Calculated properties

a-InGaZnO4 cooled at a rate of 3 × 10¹² K/s, O atom (bonded to 1 In, 1 Ga and 2 Zn; 3.68 Å from the defect) at interstitial H (charge +1; as a hydroxyl; nearest metals Zn at 2.5 Å, In at 2.6 Å, Ga at 2.9 Å, Zn at 2.9 Å and Zn at 3.1 Å)
functional: r²SCAN
remark: not checked against measurements; a learned potential made the glass; includes a lasting rearrangement of the glass; without the cell's charged background, about 0.2 eV higher per unit of positive charge; with the core hole its sign may differ
initial-state ΔBE(O 1s) vs. the O mean in the defect-free film: 0.64 eV
initial-state O 1s core-level binding energy shift relative to the same atom in the defect-free structure: 0.01 eV